Calculated properties

- orthorhombic ZrTi₂VSi₂Ge₂ [Pmmm], superlattice, 2/2 stacking: PBEsol mean separation ⟨d⟩ between germanium and its 12 closest neighbors 2.823 Å